DFT results

Task: estimate the PBE0-D3(BJ) result for the gas-phase reaction MgCpCl → MgCp + Cl.
Answer: Mg-Cl distance to the leaving ligand in the reactant 2.189 Å, total Wiberg-Mayer bond order to the leaving ligand 0.41, relaxed force constant of the bond that breaks 193 N/m, Bader charge on the leaving ligand in the reactant -0.86 e and electronic dissociation energy to unrelaxed fragments 471 kJ/mol